r²SCAN gives InTlTi6N2 [P4/mmm, No. 123] (1 + 1 superlattice) a ΔHf of -0.9 eV atom⁻¹.